crystal, symmetry, system, theory, remark, magnetic moment per atom [Bohr magnetons per atom]
CoPt₃Ni₃, Cm, -, DFT (r2SCAN), -, 0.73
TiCoAl, I4mm, "(100) surface, 5.6 Å film", DFT (r2SCAN), -, 0.58
MnFe7, I4/mmm, "(100) surface, 7.9 Å film", DFT (r2SCAN), -, 2.90
FeTeO₃F, P2₁/c, "(001) slab, 18.5 Å film", hybrid DFT (HSE06), not the ground state, 0.83
CrPd₃Pt, Cm, -, DFT (r2SCAN), -, 0.67
Ru₂Co₃Ni, P3m1, "(112̄0) slab, 7.8 Å film", HSEsol, "doubtful: the cells may be in different spin or electronic states, so their differences needn't come from the stated change", 1.35
MoGeO4, I41md, -, MS1, -, 0.33
Ni₂Cu₄Al, R3m, "(112̄0) slab, 6.4 Å film", DFT (LDA), -, 0.07